DFT results

With r²SCAN+U, we obtain for CuMgTiNbO6 (R-3) a density of 4.99 g/cm³ and an energy above competing phases of 84 meV/atom. Calculations on TiVGeSi₃ (No. 5) with DFT-PBEsol yield a bulk modulus of 160 GPa. With the study of a defect in DD-RSH-CAM (with r²SCAN's lattice and size correction), we obtain for the Hᵢ defect in chalcopyrite silver aluminum telluride a defect's donor level by DD-RSH-CAM, below the conduction-band bottom of 1.36 eV, a defect's acceptor level by DD-RSH-CAM, above the valence-band top of 1.17 eV, a defect's deepest level by DD-RSH-CAM, from the nearer band edge of 1.17 eV and a formation energy of interstitial H⁺ at the valence-band top, from H2 gas, by DD-RSH-CAM of 0.88 eV. Calculations on 4H-barium manganite with hybrid DFT (HSE06) yield a calculated least direct gap of 3.41 eV.